DFT results

| Formula | Case | Method | Remark | Energy relative to the polar orthorhombic Pca2_1 film [meV per formula unit] |
|---|---|---|---|---|
| tetragonal (P42/nmc) ZrO2 with Gd on 6.25% of the cation sites and compensating vacancies on 1.56% of the O sites | clamped to the polar phase's (111) plane at +1% biaxial strain, in its own lowest orientation, one quasi-random Zr30Gd2O63 cell | GGA-PBEsol | the same calculation in r2SCAN+rVV10 missed its lab check | -2.1 |